DFT results

Formula, Symmetry, System, Functional, Remark, Result
polar Pca2_1 Hf0.5Zr0.5O2(001) slab between two RuAl(110) electrodes held at the same potential, -, "d = 8 cation planes, ordered, CsCl-type RuAl strained to the film, ideal abrupt interfaces, one domain, P counted from cubic fluorite, top-interface coverage of 1/2 added N per outermost cation, polarized away from the top interface", LDA on r2SCAN+rVV10 geometries, not checked against measurements; includes any change in the interface's reconstruction, "energy relative to the stoichiometric interface (N2 reference at 0 K, uncorrected) -1.20 eV per N added"
GeSe2 in the amorphous state, -, "reaction Ge-Se + HBr → Ge-Br + H-Se of one molecule with one Ge-Se bond, mean value for 3 representative bonds", r2SCAN on r2SCAN+rVV10 geometries, "barely checked against measurements; a learned potential made the glass; probably about 0.2 eV too low, to judge by coupled cluster on molecules; at some sites the attacked bond doesn't fully break; at some sites a higher saddle may lie on the way", energy of the activated complex relative to the free gas and the bare glass 1.30 eV; reaction barrier measured from the molecule's most stable state beside the bond 0.94 eV
4H-carborundum, -, "Hg-on-Si substitution (Hg_Si), 4H polytype, charge 0, spin 1, on the hexagonal site of Si, about Cs symmetry, nucleus: Hg with 4 C at 2.12 to 2.21 Å, part of the defect, 2.21 Å from the atom with the most spin", hybrid DFT (HSE06), the isotropic part lacks core polarization, principal ¹⁹⁹Hg hyperfine coupling smallest in magnitude -881 MHz; ¹⁹⁹Hg hyperfine tensor eigenvalue of intermediate absolute value -882 MHz; largest-magnitude principal value of the ¹⁹⁹Hg hyperfine tensor -1167 MHz
a shorted capacitor of tetragonal (P4mm) PbZr0.5Ti0.5O3 (001) between TiC(001) electrodes, -, "16 cation planes thick, ending in (Zr,Ti)O2 below and PbO above, ordered alloy, rock-salt TiC strained to fit the film, abrupt single-domain model, polarized away from the top interface, at the interface that the polarization points toward", r2SCAN+rVV10, not checked against measurements; the electrode is strained by up to 7.7%, "interface distance d from the film's terminal cations to the electrode's first atomic layer 2.26 Å; interface-plane rumpling on the electrode side 0.28 Å; net charge of the nearer electrode half by Bader partitioning, normalised to interface area -0.98 e/nm²; average net Bader charge of the outermost O in the film -1.29 e; largest outward offset of the film's O from its terminal cation layer -0.16 Å"
Be-doped orthorhombic Pbcn HfO2 with 3.12% of cation sites doped and charge-compensating O vacancies on 1.56% of O sites, -, "Hf31BeO63 SQS supercell, one configuration, matched to the polar phase's (111) plane at +2% biaxial strain, own lowest-energy orientation", r2SCAN+rVV10, not checked against measurements, relative energy with respect to the ferroelectric Pca2_1 film 47.3 meV per formula unit
amorphous indium gallium oxide with an atomic In:Ga ratio of 1:1, -, "O atom (bonded to 3 In; 2.99 Å from the defect) at an O vacancy (charge +2; the missing O was bonded to 2 In and 2 Ga; nearest metals Ga at 2.0 Å, Ga at 2.1 Å, In at 2.4 Å, In at 2.5 Å and Ga at 3.2 Å)", DFT (r2SCAN), "not checked against measurements; a learned potential made the glass; without the cell's charged background, about 0.2 eV higher per unit of positive charge; with the core hole its sign may differ", initial-state O 1s core-level shift (CLS) from the mean O binding energy in the defect-free film -0.50 eV; initial-state O 1s core-level binding energy shift relative to the same atom in the defect-free structure 0.31 eV
HBr/Cu2O(111) (9.7 molecules nm⁻² adsorbed on the clean surface), -, "removal of one surface atom as H2O(g), 1.24 nm² supercell", HSE06//r2SCAN+rVV10, "not checked against measurements; a rebuilt layer, which a real surface needn't reach; an upper bound", "energy cost of removal at the easiest site found, with any ligands abstracted from the surface 0.61 eV"
Cu diffusion along the Σ5 (001) twist grain boundary in fcc Ir, -, -, DFT (r2SCAN), this method missed its lab check, "energy difference between substitutional Cu and the most stable state of Cu there 0.00 eV; relative stability of the Cu_Ir–V_Ir pair (energy above the most stable Cu state there) 1.32 eV; interstitial or interstitialcy Cu defect energy, with the most stable Cu state there as zero 1.77 eV"
(10-14) surface of NiCl2, -, "ligand transfer Cl* + Hdmae → dmae* + HCl (dmae = 2-dimethylaminoethoxide), which hands dmae to a top Ni atom (originally bonded to 5 Cl), 1.44 nm² supercell", RPBE//r2SCAN+rVV10, r2SCAN+rVV10 missed its lab check on barriers; a higher saddle may lie on the way; a lower path may exist; the barrier may be largely the molecule's release from another site, "activation energy from the adsorbed state 1.19 eV; relative energy of the transition state, with the separated reactants as zero 1.13 eV; reverse barrier from the adsorbed products 0.68 eV"
indium gallium zinc oxide, P2/m, "O interstitial next to an O interstitial (O_i–O_i), no cation disorder, net spin moment per supercell 1 μB in charge state -1 and 0 μB in charge state -2", HISS, "one charge is never the lowest (negative U); the pair isn't bound at some charges; from an extrapolated curve; such barriers missed their lab check, and real ones can be far lower", "ΔEb for hole capture, q = -2 (classical, from potential energy curves along the configuration coordinate) 0.35 eV"
the reaction SiH2Cl2* → SiH2Cl* + Cl* on Si-terminated NbSi2(10-12) precovered with 7.8 CH3 per nm², -, 1.53 nm² cell, optB88-vdW//rev-vdW-DF2, "the same calculation in rev-vdW-DF2 missed its lab check on clean surfaces' barriers; the surface itself rearranges; the layer rearranges into a higher form than its reference, and a lower one may exist; may include a further rebuilding of the surface; it binds differently on the clean surface", "ΔEa,app (covered − clean), with gas-phase reference states 1.24 eV"
first transition state in the aqueous cleavage of the Ti-O bond of TiF3-OSi(OH)3 (a cluster model of a silicate of Ti) by F⁻, -, "3 further explicit waters, etchant at 1 mol/L, a path on which the metal first binds the new group; at this point: Ti-F forms and 2 H transfers", B3LYP-D4/C-PCM, -, interatomic distance r(Ti-O) for the bond to the departing group 1.980 Å; absolute value of the imaginary frequency 143 cm⁻¹; length of the forming Ti–F bond 2.230 Å; forming bond–leaving group bond angle 86 deg
wurtzite GaN with Zn on 16.7% of the cation sites and Zr on 16.7% of the cation sites, -, "(0001) film at 0% biaxial strain, one quasi-random Ga32Zn8Zr8N48 cell, uniform polarization reversal through the layered hexagonal structure", r2SCAN+rVV10, not checked against measurements, "polarization switching barrier 363.0 meV per formula unit; reaction energy of polarization switching, E_final − E_initial, without dopant rearrangement -4.1 meV per formula unit; Ps along c (ΔP/2) 121.2 μC cm⁻²"
"Se-doped AlSb (F-43m, 6.25% of Sb sites substituted, 1.1×10²¹ cm⁻³)", -, "neutral dopants in a periodic supercell, lattice constants fixed at the undoped r2SCAN+rVV10 values, without SOC", TASK on r2SCAN geometries, not checked against measurements, Fermi-surface spectral weight of the unfolded band 64 %; Se-projected weight of the band at EF 8.0 %; replaced-atom character of the undoped band at the Fermi surface 3.5 %
amorphous indium gallium oxide with an atomic In:Ga ratio of 1:2, -, "O atom (bonded to 2 In and 1 Ga at 1.89 to 2.17 Å), sample 6, generated by quenching, no defect introduced", LAK on r2SCAN geometries, such values missed their lab check; a learned potential made the glass, ¹⁷O quadrupolar coupling constant C_Q 4.81 MHz
gaseous MgCp(NEt2), -, name: (cyclopentadienyl)(diethylamido)magnesium, PBE0-D3(BJ)//ωB97X-D3(BJ), not checked against measurements; the ion is at best metastable, adiabatic electron affinity -0.04 eV; vertical detachment energy of the anion 0.84 eV
V_Ga near the interface of SiO2 on the polar faces of Al0.25Ga0.75N, -, "3.9 Å deep in Al0.25Ga0.75N from interface 2, the N-polar (000-1) face of Al0.25Ga0.75N in contact with SiO2, 4-fold N coordinated", hybrid DFT (HSE06), one site in one model; a metastable level; the defect moves or rebonds away from this site; a broken-symmetry spin state; this method missed its lab check; includes rebonding, "vertical trap level above EV of Al0.25Ga0.75N, charge state +2 → +1 2.91 eV; reorganisation energy released in charge state +1 after vertical charge transition from +2 0.92 eV; ΔQ (+2/+1) 11.6 amu^½ Å"
surface reaction CpAl(N(CH3)2)2(ads) → CpAl(N(CH3)2)(ads) + N(CH3)2(ads) on Al/Co-terminated CoAl(110), -, -, harmonic transition-state theory on rev-vdW-DF2, "this method missed its lab check on barriers; an adsorbate's ring lies on the surface, and has nearly left its metal", log10 of the reverse reaction rate per site in s⁻¹ at unit coverages and 300 °C 6.4
amorphous indium gallium oxide with an atomic In:Ga ratio of 1:5, -, "Ga atom (bonded to 5 O; 3.52 Å from the defect) at an O vacancy (charge 0; the missing O was bonded to 3 Ga; nearest metals Ga at 1.7 Å, Ga at 2.2 Å, Ga at 2.2 Å, Ga at 3.4 Å and Ga at 3.5 Å)", HSE06 on r2SCAN geometries, such values missed their lab check; a learned potential made the glass; includes a lasting rearrangement of the glass, nuclear quadrupole coupling constant C_Q of ⁷¹Ga 12.8 MHz
ZrSiO4, I41/amd, "F on O's site next to P on Si's site, charge -1, spin 1/2, about C1 symmetry, nucleus: P with 3 O at 1.62 to 1.65 Å, part of the defect, 3.06 Å from the atom with the most spin", hybrid DFT (HSE06), this charge is never the stable one; the isotropic part lacks core polarization, ³¹P HFC Axx (principal value of smallest magnitude) 245 MHz; ³¹P A-tensor principal component of second-largest magnitude 262 MHz; largest-magnitude principal value of the ³¹P hyperfine tensor 287 MHz
"Pca2₁ Hf0.5Zr0.5O2 with 3.12% Zn on cation sites, compensated by vacancies on 1.56% of O sites", -, "(111) layer strained biaxially by +2%, random alloy modelled by a single Zr16Hf15ZnO63 SQS, no domain walls, long axis as 1 and polarization direction as 3, fluorite taken as the nonpolar reference", DFT (PBEsol), not checked against measurements, e33 piezoelectric coefficient -1.20 C/m²; e31 piezoelectric coefficient -2.22 C/m²; e32 piezoelectric coefficient -1.75 C/m²; e15 piezoelectric coefficient -0.32 C/m²; e24 piezoelectric coefficient 0.73 C/m²
"monoclinic HfO2 (P21/c) alloyed with Ca and W at 3.12% and 3.12% of the metal sites, respectively", -, "cell and ions relaxed to zero stress, single Hf30CaWO64 SQS cell", DFT (PBEsol), not checked against measurements, relative energy with respect to the ferroelectric Pca2_1 phase -55.0 meV per formula unit
monoclinic hafnium(IV) oxide, -, "Lu-on-Hf substitution next to a C-on-O substitution (Lu_Hf–C_O), charge 0, spin 1/2, on the O site with 3 Hf at a mean 2.08 Å, about C1 symmetry, nucleus: Hf with 7 O at 2.05 to 2.22 Å, 3.07 Å from the atom with the most spin", hybrid DFT (HSE06), the isotropic part lacks core polarization, ¹⁷⁷Hf isotropic hyperfine parameter a_iso 10.7 MHz; ¹⁷⁷Hf anisotropic hyperfine parameter b (A∥ = a + 2b) 0.84 MHz
rearranged bare-surface C54-TiSi2(001) with 7.7 O atoms per nm² adsorbed, -, "removal of one surface atom as Ti(g), 1.57 nm² supercell", rev-vdW-DF2//r2SCAN+rVV10, "not checked against measurements; a rebuilt layer, which a real surface needn't reach; an upper bound", "energy cost of removal at the easiest site found, with any ligands abstracted from the surface 7.28 eV"